a-MoO₃ with 4.1 OH/nm² (Mo native oxide model), reaction O-H* + Ru(tmm)(CO)3 → O-Ru(CO)3(tmm·H)* (Ru(tmm)(CO)3 = tricarbonyl(trimethylenemethane)ruthenium) at a full inhibitor layer of aniline (bound by aniline + OH* → C6H6N* + H2O; 2.7 per nm²), 1.46 nm² cell by HSE06-D3(BJ)//r²SCAN+rVV10 (remark: not checked against measurements; a surface atom is drawn up, over an unknown barrier; from a constrained structure, not a true saddle; one patch of a glass that a learned potential made) -> ETS relative to the separated reactants 0.60 eV, ETS − EIS, with the adsorbed state as initial state (IS) 1.47 eV, inhibitor-induced shift in transition-state energy (inhibited minus uninhibited surface, each at its best site) 0.62 eV
bare Rh(111) surface, tetrakis(dimethylamido)hafnium adsorbed on a full inhibitor layer of aniline (bound by aniline → C6H6N* + ½ H2; 3.0 per nm²), 0.99 nm² cell by r²SCAN+rVV10 (remark: r2SCAN+rVV10's magnetism here may be an artefact) -> minimum distance between hydrogen atoms of the molecule and hydrogen atoms of the inhibitors 1.98 Å, vertical distance of the precursor's Hf above the undisturbed layer's highest heavy atom 0.8 Å, Bader charge of the adsorbate 0.00 e
Si(100)-(2×1), with one NH2 and one H on each dimer, and every NH2 on the same side of the row, reaction N-H* + Hf(MeCp)2Me(OMe) → N-Hf(MeCp)2Me* + MeOH (Hf(MeCp)2Me(OMe) = methoxo(methyl)bis(methylcyclopentadienyl)hafnium), 1.18 nm² cell by rev-vdW-DF2//r²SCAN+rVV10 (remark: r2SCAN+rVV10 missed its lab check on barriers; a lower path may exist; crowded by its periodic images) -> ETS − EIS, with the adsorbed state as initial state (IS) 1.13 eV
bare TiN(100), reaction RuCpEt(CO)2 → Ru(C5H5)Et(CO)* + CO* (RuCpEt(CO)2 = dicarbonyl(cyclopentadienyl)(ethyl)ruthenium) at a full inhibitor layer of bis(dimethylamino)dimethylsilane (bound by SiMe2(NMe2)2 → SiC4H12N* + C2H6N*; 1.1 per nm²), 1.78 nm² cell, gas at 10 Pa by transition-state theory on r²SCAN+rVV10 (remark: not checked against measurements; from a constrained structure, not a true saddle; its electronic state is in doubt; with estimated vibrations) -> log10(ν / s⁻¹) of the reaction out of the adsorbed state at 250 °C 13.1, log10[k(250 °C)/s⁻¹] for the adsorbed precursor state reacting 0.9